DFT results

anatase (titanium(IV) oxide) (+1.6% strain along the [001] axis, no transverse cell relaxation) was studied in r2SCAN, where its strain energy per atom equals 1.887 meV atom⁻¹ and its longitudinal stress in uniaxial tension (+) or compression (−) equals 3.298 GPa. α-arsenic(III) telluride (under biaxial strain of -1% in the (001) plane) was studied in r²SCAN+D4+SOC, where its strain energy per atom equals 1.096 meV atom⁻¹ and its mean in-plane stress (negative in compression) equals -0.610 GPa. zinc blende cadmium(II) selenide (-2.4% strain along the [111] axis, no transverse cell relaxation) was studied in WC, where its strain energy per atom equals 5.764 meV atom⁻¹ and its longitudinal stress in uniaxial tension (+) or compression (−) equals -2.003 GPa. Within PET-MAD-S 1.6 (machine-learned potential), intermetallic Nb₄Co₃Ir (#139) (uniaxial strain ∥ [110]: -4.5%) is found to have a strain energy per atom of 3.149 meV atom⁻¹ and a longitudinal stress in uniaxial tension (+) or compression (−) of -1.360 GPa. ordered Cs₀.₅K₀.₅SbS₀.₅Se₁.₅ (#1) (under biaxial strain of -0.75% in the (001) plane) was studied in PBEsol, where its strain energy per atom equals 0.236 meV atom⁻¹ and its mean in-plane stress (negative in compression) equals -0.142 GPa. Within r2SCAN, AgF2H (P63/mmc) (+3% shear strain between [1-100] and [0001]) is found to have a strain energy per atom of 0.089 meV atom⁻¹ and a τ_shear of 0.069 GPa. Within rVV10, magnesium boronitride (#123) (under biaxial strain of -3% in the (001) plane) is found to have a strain energy per atom of 18.98 meV atom⁻¹ and a mean in-plane stress (negative in compression) of -9.603 GPa. calcium indium lead bromide (CaIn₂PbBr₆) (#146) (uniaxial strain ∥ [0001]: +3%) was studied in r2SCAN, where its strain energy per atom equals 0.973 meV atom⁻¹ and its longitudinal stress in uniaxial tension (+) or compression (−) equals 0.291 GPa.